When the SrNi₄O₈ (011̄5) surface (R3̄m) (O-terminated, with O and SrNi₂ beneath, from the bulk band edges) is calculated with r2SCAN+U, the EA is 4.06 eV.
We ran HSE on the delafossite AgRhO₂ (0001) surface (Ag-terminated, with O beneath, from the bulk band edges) and found that its EA is 3.34 eV.
We ran r²SCAN on the (10-1) surface of Ag2CO3 (P21/m) (ending in 2 O over C, from the bulk band edges) and found that its EA is 4.35 eV.
We ran HSE on the orthorhombic cadmium diphosphide (100) surface (Cd-terminated, with P beneath, from the bulk band edges) and found that its EA is 2.90 eV.
We ran r²SCAN on the BaSF (110) surface (C2/m) (Ba-terminated, with F beneath, from the bulk band edges) and found that its EA is 1.11 eV.
When the MgV₃O₇ (100) surface (Pnma) (Mg-terminated, with 2 O, O and 2 V beneath, from the bulk band edges) is calculated with r2SCAN+U, the EA is 2.27 eV.
We ran r²SCAN on the (011) surface of La6BO6N3 (Cmcm) (ending in ON (out of LaO2N) over LaO (out of LaO2N) and La, from the bulk band edges) and found that its EA is 2.20 eV.
When the Zn₈Se₇S (100) surface (F4̄3m) (terminated by half a layer of Zn, with 4 Se beneath, from the bulk band edges) is calculated with HSE, the EA is 3.47 eV.
When the lithium niobite (011̄11) surface (R3m) (O-terminated, with Nb beneath, from the bulk band edges) is calculated with r²SCAN, the EA is 1.39 eV.
We ran HSE on the CdZnTe₂ (001) surface (P4̄m2) (terminated by half a layer of Zn, with Te beneath, from the bulk band edges) and found that its EA is 3.65 eV.
We ran HSE on the GeSb₄S₇ (001) surface (P2₁/m) (S-terminated, with Sb beneath, from the bulk band edges) and found that its EA is 4.17 eV.
We ran r²SCAN on the cubic rubidium trifluorocadmate (210) surface (terminated by half a layer of RbF, with CdF₂ beneath, from the bulk band edges) and found that its EA is 2.37 eV.
We ran HSE on the (110) surface of CuNbF6 (Fm-3m) (ending in 2 F over CuNbF2, from the bulk band edges) and found that its EA is 4.23 eV.
When the (102) surface of SrZnO2 (Pnma) (ending in O over ZnO, Zn and O, from the bulk band edges) is calculated with HSE, the EA is 2.42 eV.
When a (001)-oriented surface of scheelite-type sodium rhenate(VII) (terminated by 2 O, with NaRe beneath, from the bulk band edges) is calculated with HSE, the EA is 4.06 eV.
We ran HSE on the NiSb₂O₄ (210) surface (P4₂/mbc) (terminated by 2 O (out of Ni₂Sb₂O₄), with Sb (out of SbO₂), Sb (out of SbO₂), O, O (out of SbO₂), Ni₂SbO₂ (out of Ni₂Sb₂O₄) and SbO₂ beneath, from the bulk band edges) and found that its EA is 3.99 eV.
When the Sc₂CrF₈ (221) surface (C2/m) (terminated by F (out of ScF), with CrF (out of CrF₂) and 2 F beneath, from the bulk band edges) is calculated with HSE, the EA is 2.01 eV.
We ran r²SCAN on the Cu₂InGaSe₄ (102) surface (I4̄) (terminated by half a layer of Se, with Cu₂InGaSe₂ beneath, from the bulk band edges) and found that its EA is 4.63 eV.
We ran r²SCAN on the La₂MgZnSe₅ (100) surface (Cmc2₁) (La₂MgZnSe₅-terminated, with La₂MgZnSe₅ beneath, from the bulk band edges) and found that its EA is 3.35 eV.
We ran HSE on the Sb₂Te₂S (011̄11) surface (R3̄m) (Te-terminated, with Sb beneath, from the bulk band edges) and found that its EA is 4.16 eV.
We ran HSE on the hexagonal delafossite copper scandium oxide (101̄1) surface (terminated by half a layer of Sc, with O beneath, from the bulk band edges) and found that its EA is 0.29 eV.
When the (0001) surface of KBiSe2 (R-3m) (ending in half a plane of K over Se, from the bulk band edges) is calculated with HSE, the EA is 0.69 eV.
We ran HSE on the MgHg₂Te₃ (010) surface (Cc) (MgHgTe₂-terminated, with MgHgTe₂ beneath, from the bulk band edges) and found that its EA is 4.59 eV.
When the (001) surface of Ca5Sb2As2 (Cmce) (ending in 2 Ca over Sb, from the bulk band edges) is calculated with r2SCAN+rVV10, the EA is 2.57 eV.